Computed values

Mo2AlSi3 (P3112) | r2SCAN meta-GGA | incompressibility: 206 GPa
orthorhombic Al$_2$CdTe$_4$ (Pmm2), temperature: 300 | Boltzmann equation in r²SCAN+rVV10 | BTE-calculated mean phonon thermal conductivity κ$_{ph}$ at 300 K using the r²SCAN functional: 3.81 W/mK | minimum over directions of the lattice thermal conductivity (LTC) at 300 K using r²SCAN with a dispersion correction: 1.79 W/mK | ratio of the largest to the smallest principal lattice thermal conductivity at 300 K in r2SCAN with van der Waals interactions: 3.3 | mode-averaged phonon linewidth normalized by frequency at 300 K in r2SCAN with van der Waals corrections: 1.2 % | off-diagonal share of the lattice thermal conductivity at 300 K from r2SCAN Boltzmann transport: 1.00 %
orthorhombic Al$_2$ZnPd$_2$Ni (Pmc2$_1$) | r2SCAN meta-GGA | incompressibility: 168 GPa
orthorhombic BiYTe$_3$ (Fddd) | HSE06 hybrid DFT | V/N: 36.6 A^3/atom